Relaxed structures from a DFT study of these cases:
- a regular Si-Si bond with added Cl near the interface of SiO2 on Si(001) (model 3)
- a regular Si-Si bond near the interface of SiO2 on Si(001) (model 3)

They can include metastable forms and reference structures, such as a clean host or a free molecule. Learned potentials proposed many of the starting structures, and made any amorphous part.

A periodic cell (ClH6O69Si133, charge +1), relaxed in r2SCAN:
209
Lattice="10.8886 0 0 0 10.8886 0 0.5359 0.1607 30.0152" pbc="T T T"
O 2.825 8.197 0.145
O 8.331 2.709 0.242
Si 4.415 4.111 0.619
Si 1.67 7.106 0.596
Si 3.947 9.318 0.613
Si 1.295 1.293 0.703
Si 9.154 9.097 0.743
Si 7.262 1.562 0.762
Si 9.441 3.778 0.834
Si 7.464 7.379 0.764
Si 2.833 5.415 1.837
Si 5.591 8.215 1.936
Si 2.847 0.044 1.952
Si 5.691 2.776 2.045
Si 8.335 5.524 1.968
Si 0.108 8.212 1.965
Si 8.316 10.848 2.09
Si 0.058 2.623 2.172
Si 4.242 1.394 3.317
Si 1.503 4.095 3.314
Si 4.235 6.768 3.253
Si 1.477 9.578 3.333
Si 6.996 4.168 3.393
Si 9.73 6.797 3.373
Si 6.856 9.571 3.402
Si 9.646 1.27 3.513
Si 2.87 8.164 4.625
Si 2.873 2.748 4.683
Si 0.18 5.443 4.731
Si 5.573 5.477 4.714
Si 8.296 8.176 4.685
Si 5.548 0.051 4.755
Si 8.309 2.746 4.752
Si 0.169 10.856 4.806
Si 1.521 1.389 6.084
Si 6.932 1.402 6.103
Si 4.226 4.106 6.068
Si 9.696 4.087 6.093
Si 1.537 6.828 6.058
Si 6.946 6.83 6.075
Si 4.192 9.528 6.054
Si 9.657 9.504 6.098
Si 5.579 2.76 7.447
Si 2.882 5.474 7.437
Si 8.313 5.451 7.425
Si 0.147 8.153 7.433
Si 5.578 8.197 7.427
Si 2.856 10.897 7.431
Si 8.319 10.913 7.433
Si 0.16 2.734 7.458
Si 4.215 1.386 8.774
Si 9.67 1.382 8.822
Si 1.524 4.105 8.798
Si 6.956 4.106 8.81
Si 4.238 6.833 8.817
Si 9.683 6.792 8.793
Si 1.49 9.538 8.791
Si 6.953 9.557 8.779
Si 5.6 0.058 10.107
Si 8.301 8.156 10.119
Si 2.89 2.755 10.157
Si 8.306 2.75 10.192
Si 11.043 5.44 10.161
Si 5.608 5.467 10.175
Si 2.858 8.201 10.166
Si 11.034 10.896 10.164
Si 1.533 1.381 11.498
Si 6.887 1.412 11.537
Si 4.254 4.107 11.544
Si 1.513 6.795 11.52
Si 6.975 6.817 11.542
Si 9.639 9.515 11.475
Si 4.27 9.595 11.462
Si 9.684 4.11 11.557
Si 2.988 0.105 12.842
Si 10.983 8.14 12.829
Si 5.579 8.211 12.822
Si 8.201 10.827 12.792
Si 11.068 2.723 12.868
Si 2.906 5.466 12.9
Si 5.587 2.797 12.987
Si 8.336 5.478 12.955
Si 1.629 9.472 13.965
Si 9.513 1.351 14.052
Si 1.557 4.082 14.245
Si 4.275 6.89 14.234
Si 9.686 6.845 14.35
Si 6.866 9.534 14.258
Si 4.229 1.46 14.4
Si 6.973 4.162 14.379
Si 0.306 0.112 15.03
Si 2.805 8.19 15.541
Si 8.36 2.666 15.605
Si 11.08 5.415 15.601
Si 5.73 5.734 15.693
Si 8.181 8.16 15.655
Si 5.568 10.895 15.681
Si 3.037 3.018 15.786
O 1.103 1.209 15.907
Si 10.072 3.703 16.82
Cl 11.085 9.721 16.848
Si 4.145 4.682 16.936
Si 1.693 6.613 16.941
Si 4.018 9.614 16.916
Si 7.21 1.128 16.973
Si 0.82 2.127 17.248
O 2.347 2.682 17.31
Si 6.895 7.047 17.309
Si 9.008 9.466 17.326
O 2.944 5.69 17.478
H 3.12 10.562 17.639
O 8.303 10.894 17.566
O 6.595 1.959 18.227
O 4.915 4.043 18.219
H 9.632 4.04 18.177
O 0.856 7.244 18.21
Si 5.361 8.479 18.428
O 11.211 1.234 18.503
O 9.4 8.662 18.677
Si 6.186 3.359 18.936
O 7.471 4.35 18.954
O 9.556 6.127 19.147
Si 7.932 5.89 19.208
Si 10.453 7.472 19.163
O 5.97 9.765 19.269
O 4.742 7.457 19.555
Si 10.906 1.155 20.1
O 9.313 1.072 20.449
O 5.75 3.061 20.437
O 11.001 7.982 20.587
O 0.67 10.645 20.637
O 0.633 2.499 20.714
O 4.639 0.712 20.811
O 7.602 6.275 20.752
Si 5.635 10.334 20.766
O 3.192 2.855 21.109
Si 4.514 7.6 21.167
Si 4.661 2.255 21.312
O 1.538 4.892 21.413
Si 10.93 9.372 21.439
O 7.034 10.814 21.384
O 2.98 7.198 21.468
Si 8.589 0.21 21.637
Si 1.715 3.274 21.626
O 4.895 9.129 21.564
O 9.366 9.681 21.723
O 5.44 6.613 22.034
Si 6.939 6.051 22.224
Si 2.279 6.012 22.324
O 6.939 4.486 22.653
O 5.192 2.431 22.83
O 0.829 9.161 22.823
O 8.725 1 23.029
O 1.411 2.796 23.132
O 3.427 5.192 23.115
O 1.304 6.655 23.432
O 7.656 6.913 23.386
Si 6.174 3.44 23.642
H 1.856 3.217 23.877
Si 0.644 8.027 23.97
O 9.978 7.736 24.186
Si 8.1 1.188 24.506
O 7.195 2.532 24.499
O 5.302 4.325 24.676
Si 3.89 5.098 24.653
Si 8.569 7.184 24.699
O 7.22 10.759 24.897
O 2.715 4.202 25.326
O 4.039 6.564 25.301
O 1.298 8.532 25.338
O 9.34 1.412 25.516
O 8.752 5.782 25.503
O 7.955 8.323 25.681
O 5.443 8.815 25.709
H 2.783 10.538 25.777
Si 6.895 9.528 25.915
O 0.761 2.672 26.185
Si 4.542 7.646 26.404
Si 2.126 9.4 26.428
Si 2.039 3.548 26.638
Si 10.156 2.215 26.652
O 9.35 3.586 26.992
Si 8.982 5.17 26.987
O 3.251 8.386 27.046
O 3.139 2.595 27.333
O 5.31 4.135 27.415
O 6.947 10.168 27.409
O 5.399 6.815 27.511
O 1.657 4.76 27.624
O 1.115 9.963 27.562
O 5.398 1.433 27.73
O 10.202 6.009 27.679
O 7.615 5.367 27.819
O 10.341 1.172 27.885
Si 4.589 2.802 28.009
Si 6.031 5.436 28.087
Si 6.173 0.216 28.48
Si 0.59 5.524 28.561
Si 11.03 10.758 28.578
O 9.929 9.724 29.181
O 1.379 6.735 29.287
H 7.716 7.3 29.346
O 5.116 10.177 29.287
O 7.231 0.91 29.48
O 4.434 3.097 29.598
O 10.916 4.456 29.625
H 2.346 2.394 29.72
O 5.772 5.355 29.695
O 0.955 0.338 29.892

A periodic cell (ClH6O69Si133, net moment 1 μB), relaxed in r2SCAN:
209
Lattice="10.8886 0 0 0 10.8886 0 0.5359 0.1607 30.0152" pbc="T T T"
O 2.825 8.195 0.152
O 8.33 2.706 0.252
Si 4.417 4.111 0.633
Si 1.671 7.104 0.613
Si 3.948 9.315 0.629
Si 1.297 1.294 0.717
Si 7.261 1.561 0.779
Si 9.439 3.776 0.849
Si 7.466 7.38 0.782
Si 9.156 9.099 0.76
Si 2.835 5.414 1.852
Si 2.847 0.041 1.967
Si 8.336 5.523 1.985
Si 0.109 8.21 1.982
Si 5.59 8.214 1.954
Si 5.691 2.776 2.061
Si 8.315 10.848 2.107
Si 0.056 2.619 2.185
Si 4.241 1.393 3.334
Si 1.503 4.092 3.329
Si 4.235 6.767 3.272
Si 6.996 4.168 3.412
Si 9.73 6.796 3.392
Si 1.477 9.577 3.353
Si 6.855 9.571 3.421
Si 9.644 1.271 3.532
Si 2.87 8.163 4.646
Si 2.873 2.747 4.702
Si 0.181 5.44 4.749
Si 5.573 5.477 4.734
Si 8.296 8.176 4.705
Si 5.548 0.051 4.774
Si 8.308 2.745 4.773
Si 0.168 10.855 4.823
Si 1.519 1.388 6.104
Si 6.93 1.402 6.124
Si 4.224 4.105 6.088
Si 9.697 4.086 6.113
Si 1.537 6.826 6.077
Si 6.946 6.831 6.096
Si 4.192 9.528 6.075
Si 9.657 9.504 6.119
Si 8.314 5.451 7.443
Si 0.146 8.151 7.45
Si 5.58 8.198 7.447
Si 2.855 10.896 7.448
Si 0.159 2.734 7.477
Si 5.577 2.761 7.466
Si 2.881 5.474 7.457
Si 8.319 10.914 7.451
Si 4.212 1.387 8.793
Si 9.669 1.383 8.841
Si 1.522 4.105 8.818
Si 6.957 4.106 8.826
Si 4.238 6.834 8.835
Si 9.683 6.791 8.812
Si 1.488 9.536 8.807
Si 6.955 9.559 8.8
Si 5.601 0.063 10.116
Si 8.303 8.156 10.131
Si 2.885 2.751 10.169
Si 8.305 2.752 10.203
Si 11.043 5.441 10.172
Si 5.609 5.467 10.184
Si 2.858 8.202 10.175
Si 11.033 10.895 10.172
Si 1.527 1.376 11.508
Si 6.884 1.417 11.546
Si 4.254 4.105 11.548
Si 1.516 6.793 11.529
Si 9.642 9.516 11.486
Si 4.271 9.598 11.466
Si 9.678 4.117 11.567
Si 6.976 6.816 11.551
Si 2.99 0.105 12.83
Si 10.987 8.139 12.823
Si 5.575 8.211 12.81
Si 8.198 10.829 12.779
Si 11.06 2.718 12.856
Si 2.909 5.464 12.89
Si 8.332 5.482 12.947
Si 5.586 2.801 12.983
Si 9.506 1.351 14.042
Si 1.642 9.465 13.953
Si 1.561 4.072 14.227
Si 4.271 6.895 14.222
Si 6.861 9.536 14.244
Si 9.686 6.843 14.34
Si 4.222 1.465 14.389
Si 6.973 4.167 14.373
Si 0.321 0.13 14.963
Si 2.808 8.187 15.521
Si 8.354 2.666 15.578
Si 11.084 5.411 15.574
Si 8.178 8.159 15.633
Si 5.728 5.739 15.666
Si 5.567 10.899 15.66
Si 3.034 3.018 15.769
O 1.108 1.203 15.888
Si 10.066 3.703 16.789
Cl 11.075 9.729 16.812
Si 7.211 1.129 16.949
Si 4.146 4.685 16.908
Si 1.695 6.609 16.914
Si 4.021 9.612 16.895
Si 0.815 2.127 17.217
O 2.341 2.683 17.296
Si 6.895 7.044 17.287
Si 9.012 9.47 17.295
O 2.945 5.688 17.465
H 3.129 10.554 17.634
O 8.297 10.892 17.555
O 6.6 1.959 18.213
O 4.918 4.047 18.199
H 9.634 4.042 18.15
O 0.859 7.239 18.191
Si 5.364 8.475 18.404
O 11.209 1.246 18.49
O 9.402 8.666 18.654
Si 6.186 3.36 18.911
O 7.471 4.351 18.957
O 9.555 6.13 19.138
Si 10.453 7.475 19.132
Si 7.931 5.895 19.188
O 5.973 9.757 19.262
O 4.741 7.459 19.544
Si 10.902 1.158 20.08
O 9.309 1.076 20.442
O 5.742 3.062 20.416
O 11.001 7.981 20.564
O 0.663 10.647 20.621
O 0.626 2.494 20.719
O 7.606 6.28 20.742
Si 5.634 10.33 20.749
O 4.636 0.708 20.799
O 3.188 2.849 21.11
Si 4.517 7.601 21.151
Si 4.662 2.253 21.292
O 1.538 4.889 21.411
Si 10.924 9.368 21.411
O 7.029 10.817 21.379
O 2.983 7.197 21.463
Si 8.586 0.206 21.622
Si 1.711 3.27 21.622
O 4.895 9.129 21.558
O 9.359 9.675 21.703
O 5.441 6.615 22.026
Si 6.941 6.054 22.207
Si 2.279 6.013 22.316
O 6.939 4.489 22.644
O 5.195 2.429 22.812
O 0.818 9.16 22.802
O 8.727 0.983 23.024
O 1.408 2.805 23.135
O 3.424 5.194 23.116
O 1.303 6.657 23.423
O 7.657 6.908 23.382
Si 6.175 3.438 23.626
H 1.859 3.231 23.872
Si 0.642 8.033 23.953
O 9.977 7.739 24.185
Si 8.103 1.187 24.498
O 7.197 2.53 24.482
O 5.3 4.314 24.667
Si 3.893 5.097 24.65
Si 8.568 7.184 24.694
O 7.221 10.763 24.906
O 2.716 4.21 25.332
O 4.053 6.563 25.298
O 1.301 8.544 25.318
O 9.344 1.421 25.506
O 8.755 5.786 25.505
O 7.952 8.323 25.676
O 5.441 8.819 25.722
H 2.789 10.539 25.791
Si 6.895 9.531 25.922
O 0.764 2.675 26.192
Si 4.543 7.643 26.408
Si 2.121 9.397 26.426
Si 2.042 3.551 26.644
Si 10.156 2.215 26.651
O 9.349 3.587 26.99
Si 8.986 5.172 26.989
O 3.241 8.374 27.04
O 3.145 2.597 27.333
O 5.319 4.132 27.417
O 6.949 10.168 27.418
O 5.397 6.812 27.516
O 1.659 4.759 27.635
O 1.103 9.953 27.555
O 5.399 1.429 27.74
O 10.209 6.006 27.68
O 7.618 5.372 27.819
O 10.336 1.165 27.877
Si 4.594 2.802 28.017
Si 6.034 5.434 28.095
Si 6.174 0.213 28.494
Si 0.59 5.522 28.574
Si 11.03 10.757 28.581
O 9.932 9.728 29.195
O 1.379 6.731 29.299
O 5.118 10.171 29.296
H 7.717 7.302 29.363
O 7.232 0.911 29.49
O 4.437 3.101 29.602
O 10.907 4.452 29.63
H 2.353 2.403 29.743
O 5.776 5.352 29.7
O 0.971 0.347 29.878

A periodic cell (ClH6O69Si133, net moment 1 μB), relaxed in r2SCAN:
209
Lattice="10.8886 0 0 0 10.8886 0 0.5359 0.1607 30.0152" pbc="T T T"
O 2.829 8.188 0.148
O 8.33 2.702 0.244
Si 4.408 4.095 0.612
Si 1.675 7.096 0.594
Si 3.952 9.309 0.61
Si 1.284 1.279 0.687
Si 9.149 9.084 0.727
Si 7.261 1.553 0.758
Si 9.438 3.773 0.836
Si 7.459 7.369 0.757
Si 2.835 5.405 1.835
Si 2.838 0.032 1.943
Si 5.59 8.203 1.936
Si 5.679 2.757 2.038
Si 8.323 5.513 1.965
Si 0.1 8.198 1.955
Si 8.315 10.835 2.081
Si 0.062 2.615 2.164
Si 4.231 6.757 3.249
Si 4.232 1.377 3.311
Si 1.502 4.086 3.308
Si 1.466 9.564 3.324
Si 6.982 4.153 3.383
Si 9.723 6.785 3.364
Si 6.853 9.562 3.397
Si 9.644 1.259 3.499
Si 2.861 8.149 4.619
Si 5.54 0.036 4.75
Si 2.867 2.733 4.678
Si 8.301 2.73 4.74
Si 0.173 5.429 4.724
Si 5.565 5.462 4.711
Si 8.291 8.162 4.68
Si 0.157 10.839 4.8
Si 4.18 9.515 6.044
Si 1.51 1.373 6.072
Si 6.922 1.389 6.094
Si 4.216 4.091 6.064
Si 9.686 4.072 6.079
Si 1.527 6.815 6.051
Si 6.935 6.82 6.064
Si 9.639 9.493 6.096
Si 0.145 2.712 7.446
Si 5.572 2.744 7.444
Si 8.304 5.438 7.41
Si 2.87 5.454 7.434
Si 0.14 8.143 7.426
Si 5.564 8.182 7.417
Si 2.845 10.881 7.422
Si 8.294 10.895 7.438
Si 4.2 1.372 8.765
Si 9.655 1.363 8.812
Si 1.506 4.081 8.785
Si 6.947 4.1 8.796
Si 4.223 6.823 8.805
Si 9.664 6.786 8.773
Si 1.474 9.532 8.785
Si 6.91 9.548 8.787
Si 2.873 2.726 10.149
Si 11.025 5.423 10.133
Si 8.284 8.15 10.099
Si 5.548 10.927 10.135
Si 8.296 2.733 10.175
Si 5.599 5.46 10.16
Si 2.841 8.187 10.154
Si 11.019 10.881 10.166
Si 1.514 1.367 11.507
Si 6.87 1.407 11.515
Si 4.237 4.095 11.511
Si 9.672 4.1 11.529
Si 1.487 6.782 11.485
Si 6.96 6.821 11.523
Si 9.613 9.501 11.466
Si 4.186 9.59 11.505
Si 10.943 8.087 12.801
Si 5.573 8.226 12.805
Si 8.205 10.849 12.779
Si 11.065 2.728 12.855
Si 2.892 5.459 12.853
Si 8.326 5.456 12.913
Si 2.852 10.929 12.931
Si 5.562 2.781 12.954
Si 9.566 1.349 14.028
Si 1.411 9.44 14.089
Si 1.55 4.105 14.226
Si 4.254 6.884 14.175
Si 6.874 9.549 14.237
Si 6.955 4.162 14.322
Si 9.658 6.805 14.327
Si 4.209 1.427 14.356
Si 10.852 10.769 15.319
Si 8.368 2.685 15.523
Si 2.791 8.173 15.483
Si 11.093 5.42 15.625
Si 5.782 5.792 15.601
Si 8.209 8.175 15.61
Si 3.055 2.997 15.724
Si 5.576 10.922 15.668
O 1.028 0.889 16.052
Si 10.096 3.654 16.783
Si 3.975 9.633 16.824
Si 7.266 1.167 16.947
Si 4.252 4.646 16.877
Si 1.804 6.588 16.929
Si 9.386 9.748 16.87
Si 0.819 2.013 17.207
O 2.34 2.608 17.196
Si 6.92 7.117 17.281
O 3.039 5.619 17.401
O 8.353 10.906 17.424
H 3.041 10.569 17.507
O 5.014 3.993 18.146
O 10.164 8.992 18.075
O 6.8 2.05 18.232
H 9.673 3.996 18.152
O 1.168 7.217 18.281
Si 5.378 8.612 18.346
O 0.332 1.219 18.524
O 7.537 4.567 18.816
Si 6.358 3.471 18.9
O 9.668 6.407 18.9
Si 10.658 7.701 18.951
O 5.675 10.064 19.095
Si 8.07 6.117 19.262
O 4.749 7.592 19.472
Cl 7.786 8.341 19.875
Si 10.988 1.305 20.123
O 5.912 3.163 20.416
O 11 8.243 20.439
O 9.407 1.294 20.509
O 0.779 2.686 20.577
Si 5.653 10.482 20.666
O 0.762 10.851 20.758
O 4.653 0.845 20.865
O 8.038 5.806 20.897
O 3.339 3.071 21.041
Si 4.715 7.688 21.096
O 7.098 10.993 21.16
Si 4.775 2.401 21.281
O 1.674 5.058 21.377
Si 10.966 9.533 21.421
Si 1.842 3.435 21.53
O 3.195 7.318 21.527
O 5.087 9.214 21.518
Si 8.605 0.391 21.604
O 5.708 6.63 21.802
O 9.439 9.909 21.806
Si 7.143 5.994 22.216
Si 2.438 6.135 22.313
O 5.24 2.523 22.829
O 0.857 9.193 22.787
O 6.989 4.527 22.89
O 8.575 1.167 23.017
O 1.503 2.9 23.015
O 3.557 5.279 23.119
O 1.446 6.738 23.432
O 7.773 6.959 23.37
H 1.897 3.324 23.785
Si 6.163 3.464 23.766
Si 0.733 8.088 23.953
O 10.094 7.736 24.271
Si 8.053 1.219 24.533
O 7.105 2.519 24.682
Si 3.88 5.128 24.681
Si 8.651 7.201 24.698
O 5.236 4.286 24.805
O 7.239 10.74 24.898
O 2.634 4.272 25.286
O 1.414 8.645 25.296
O 4.029 6.574 25.373
O 9.338 1.413 25.505
O 8.784 5.788 25.506
O 8.014 8.326 25.693
O 5.485 8.791 25.732
Si 6.934 9.513 25.916
H 2.872 10.628 25.895
O 0.765 2.655 26.177
Si 4.566 7.655 26.449
Si 2.189 9.457 26.452
Si 10.155 2.209 26.64
Si 2.034 3.556 26.601
O 9.366 3.588 26.997
Si 9.003 5.174 26.982
O 3.291 8.427 27.091
O 3.176 2.623 27.256
O 5.365 4.13 27.447
O 6.968 10.166 27.413
O 1.662 4.728 27.642
O 5.414 6.819 27.563
O 1.13 9.967 27.574
O 5.391 1.422 27.742
O 10.224 6.009 27.682
O 7.646 5.382 27.833
O 10.337 1.166 27.878
Si 4.6 2.808 27.991
Si 6.064 5.438 28.112
Si 6.18 0.207 28.474
Si 0.601 5.513 28.562
Si 11.021 10.751 28.571
O 9.919 9.708 29.164
O 1.398 6.723 29.281
H 7.707 7.297 29.34
O 5.13 10.163 29.288
O 7.236 0.906 29.475
O 4.398 3.106 29.58
O 10.917 4.46 29.637
H 2.33 2.351 29.674
O 5.803 5.337 29.721
O 0.916 0.324 29.91

A periodic cell (ClH6O69Si133, charge -1), relaxed in r2SCAN:
209
Lattice="10.8886 0 0 0 10.8886 0 0.5359 0.1607 30.0152" pbc="T T T"
O 2.831 8.217 0.116
O 8.321 2.731 0.235
Si 4.417 4.116 0.626
Si 1.673 7.131 0.572
Si 3.952 9.338 0.586
Si 1.279 1.307 0.671
Si 9.155 9.095 0.731
Si 7.266 1.574 0.758
Si 9.41 3.809 0.849
Si 7.463 7.39 0.757
Si 2.835 5.436 1.808
Si 2.842 0.06 1.917
Si 0.114 8.22 1.945
Si 5.591 8.237 1.912
Si 5.69 2.776 2.037
Si 8.313 5.542 1.978
Si 0.067 2.655 2.139
Si 8.332 10.862 2.064
Si 4.24 6.784 3.222
Si 4.242 1.396 3.29
Si 1.513 4.117 3.283
Si 9.74 6.807 3.35
Si 1.482 9.589 3.305
Si 6.987 4.173 3.386
Si 6.867 9.591 3.369
Si 9.663 1.287 3.477
Si 2.883 2.763 4.642
Si 2.879 8.176 4.593
Si 8.314 8.2 4.642
Si 5.557 0.061 4.723
Si 8.322 2.754 4.722
Si 0.193 5.456 4.702
Si 5.572 5.494 4.689
Si 0.176 10.871 4.77
Si 1.536 1.4 6.032
Si 4.232 4.113 6.033
Si 1.552 6.837 6.026
Si 6.969 6.854 6.016
Si 4.209 9.535 6.014
Si 6.944 1.408 6.068
Si 9.714 4.095 6.052
Si 9.667 9.521 6.064
Si 0.181 2.737 7.405
Si 5.594 2.771 7.405
Si 2.895 5.477 7.403
Si 8.336 5.482 7.359
Si 0.167 8.173 7.389
Si 5.61 8.209 7.373
Si 2.871 10.911 7.374
Si 8.323 10.919 7.404
Si 4.226 1.387 8.722
Si 6.982 4.142 8.728
Si 4.285 6.836 8.746
Si 9.703 6.81 8.738
Si 1.523 9.55 8.738
Si 9.698 1.387 8.763
Si 1.538 4.096 8.755
Si 6.957 9.562 8.757
Si 5.587 0.065 10.077
Si 2.905 2.74 10.115
Si 8.348 2.805 10.082
Si 0.183 5.457 10.092
Si 5.637 5.473 10.119
Si 2.929 8.215 10.078
Si 8.319 8.155 10.08
Si 11.054 10.892 10.108
Si 6.913 1.494 11.384
Si 1.608 6.795 11.394
Si 9.67 9.508 11.421
Si 1.547 1.361 11.456
Si 4.283 4.103 11.475
Si 9.708 4.143 11.483
Si 6.998 6.806 11.508
Si 4.274 9.583 11.46
Si 8.232 10.951 12.614
Si 11.089 8.095 12.697
Si 11.089 2.757 12.771
Si 2.971 5.486 12.825
Si 5.636 8.213 12.807
Si 2.919 10.92 12.845
Si 5.641 2.815 12.899
Si 8.354 5.458 12.923
Si 9.596 1.383 13.929
Si 1.527 9.448 14.046
Si 1.595 4.094 14.132
Si 6.991 9.631 14.093
Si 4.289 1.405 14.229
Si 9.803 6.815 14.207
Si 4.33 6.866 14.219
Si 6.99 4.147 14.379
Si 8.949 8.811 15.099
Si 10.618 10.514 15.055
Si 8.322 2.524 15.54
Si 2.766 8.087 15.496
Si 3.013 2.858 15.58
Si 11.093 5.323 15.563
Si 5.558 10.837 15.573
Si 5.825 5.789 15.734
O 11.017 0.233 16.529
O 2.128 1.985 16.676
Si 10.08 3.512 16.696
Si 4.193 4.515 16.846
Si 3.971 9.564 16.788
Si 1.736 6.472 16.936
Si 7.174 0.937 16.976
Si 0.593 1.674 17.129
Si 8.447 8.931 17.326
O 2.967 5.48 17.396
H 3.052 10.562 17.396
O 8.015 10.526 17.549
Si 6.858 7.169 17.63
O 4.924 3.815 18.125
H 9.723 3.912 18.07
O 9.872 8.641 18.08
O 6.697 1.857 18.235
O 1.04 7.041 18.295
Si 5.181 8.553 18.488
O 0.499 1.431 18.71
O 7.478 4.33 18.814
Si 6.253 3.278 18.889
Si 10.528 7.48 19.007
O 9.567 6.163 19.069
O 5.517 9.993 19.232
Si 7.954 5.862 19.3
O 4.434 7.616 19.61
Cl 7.706 8.357 20.08
Si 10.941 1.244 20.23
O 5.793 3.024 20.416
O 9.326 1.15 20.471
O 10.905 8.12 20.456
Si 5.554 10.406 20.799
O 0.686 10.726 20.756
O 7.822 5.674 20.924
O 4.529 0.751 20.997
O 0.598 2.553 20.976
O 3.219 2.988 21.1
Si 4.536 7.662 21.224
Si 4.662 2.318 21.335
O 6.994 10.956 21.286
Si 10.888 9.417 21.429
Si 8.542 0.309 21.626
O 1.563 4.955 21.561
Si 1.769 3.335 21.738
O 3.033 7.286 21.705
O 4.982 9.157 21.68
O 5.547 6.576 21.863
O 9.389 9.841 21.886
Si 6.985 5.951 22.257
Si 2.332 6.055 22.461
O 0.814 9.065 22.78
O 5.149 2.478 22.874
O 8.583 1.152 23.011
O 6.864 4.5 22.965
O 3.512 5.222 23.202
O 1.617 2.828 23.263
O 7.661 6.928 23.377
O 1.36 6.636 23.612
Si 6.08 3.395 23.816
H 1.995 3.341 23.984
Si 0.647 8.032 24
O 9.99 7.719 24.26
Si 8.06 1.195 24.524
O 7.066 2.458 24.69
Si 8.56 7.163 24.693
Si 3.865 5.105 24.757
O 5.16 4.177 24.891
O 7.273 10.699 24.89
O 1.287 8.644 25.341
O 2.586 4.333 25.394
O 4.091 6.566 25.388
O 9.341 1.425 25.496
O 8.721 5.745 25.488
O 7.939 8.267 25.72
O 5.443 8.839 25.771
H 2.845 10.581 25.839
Si 6.921 9.508 25.93
O 0.752 2.668 26.263
Si 2.144 9.446 26.445
Si 4.556 7.67 26.473
Si 10.128 2.21 26.66
Si 2.024 3.559 26.688
O 9.32 3.578 27.01
Si 8.988 5.17 26.972
O 3.238 8.399 27.074
O 3.199 2.622 27.274
O 6.987 10.186 27.412
O 5.37 4.171 27.475
O 10.251 6.001 27.6
O 5.413 6.859 27.6
O 1.141 10.014 27.588
O 5.43 1.46 27.732
O 1.691 4.705 27.764
O 10.283 1.155 27.89
O 7.656 5.421 27.852
Si 4.623 2.832 28.004
Si 6.074 5.476 28.14
Si 6.194 0.229 28.468
Si 0.585 5.551 28.569
Si 11.004 10.762 28.582
O 9.924 9.693 29.158
O 1.364 6.786 29.262
H 7.734 7.319 29.335
O 5.121 10.189 29.255
O 7.243 0.912 29.481
H 2.324 2.351 29.632
O 4.416 3.119 29.591
O 10.844 4.545 29.645
O 5.821 5.364 29.746
O 0.883 0.353 29.922
